triclinic mercury zinc chromium oxide HgZnCr2O8 (space group P-1) / r2SCAN+rVV10 / E_f -1.54 eV atom⁻¹
cubic cesium potassium thallium fluoride Cs2KTlF6 (space group Fm-3m) / r2SCAN / E_f -2.69 eV atom⁻¹
Nb5Pt3 (space group Fmmm) / r2SCAN / E_f -0.52 eV atom⁻¹
rhombohedral LuSI (space group R-3m) / vdW-DF-cx / E_f -1.74 eV atom⁻¹
Ir3Zn2Ge (space group P4/nmm) / r2SCAN / E_f -0.26 eV atom⁻¹
rhombohedral Ti3TaC2N2 (space group R-3m) / r2SCAN+rVV10 / E_f -1.46 eV atom⁻¹
trigonal rhodium uranium oxide Rh2UO6 (space group P-31m) / r2SCAN+rVV10 / E_f -1.87 eV atom⁻¹
triclinic thallium molybdenum oxide Tl2Mo2O7 (space group P-1) / r2SCAN+rVV10 / E_f -1.85 eV atom⁻¹
Zr6MoBi2 (space group P-62m) / PBEsol / E_f -0.29 eV atom⁻¹
tetragonal manganese copper phosphide MnCu2P2 (space group P-4m2) / r2SCAN / E_f -0.19 eV atom⁻¹
PdO2 (space group Pnnm) / r2SCAN / E_f -0.45 eV atom⁻¹
rhombohedral lanthanum tungsten nitride LaWN3 (space group R3m) / r2SCAN / E_f -1.20 eV atom⁻¹
orthorhombic strontium tin silicide Sr4SnSi3 (space group Pmm2) / r2SCAN / E_f -0.58 eV atom⁻¹
monoclinic NbOBrCl (space group C2) / r2SCAN+rVV10 / E_f -1.95 eV atom⁻¹
monoclinic CsCuTeO3 (space group C2/m) / r2SCAN / E_f -1.17 eV atom⁻¹
Li6NI3 (space group R-3) / HSE06+D3 / E_f -1.03 eV atom⁻¹